First-principles data

When an O atom (bonded to 2 Ga and 1 Zn; 3.14 Å from the defect) at an O vacancy holding one H (charge -1; as H on metal; the missing O was bonded to 2 In, 1 Ga and 1 Zn; nearest metals Zn at 1.8 Å, Ga at 1.9 Å, In at 2.0 Å, In at 2.6 Å and In at 3.8 Å) in a-InGaZnO4 (low density, 5.24 g/cc) is calculated with HSE06 on r2SCAN geometries (remark: such values missed their lab check; a learned potential made the glass; it may ionize in a larger cell; metals trap two of the electrons, and in HSE06 such forms are almost never as stable as charge +1), the nuclear quadrupole coupling constant C_Q of ¹⁷O is 5.13 MHz.